DFT results

an unsupported 6-cation-layer slab model of the rutile (P42/mnm) TiO2 (100) surface (2×2 slab, coverage of 1 NH3 per 54 Å² on each face) was studied in r2SCAN on r2SCAN+rVV10 geometries (remark: not checked against measurements; these methods wrongly put other TiO2 phases below rutile), where its energy relative to the bulk rutile (P42/mnm) phase and free NH3 at 0 K equals 152.4 meV per cation.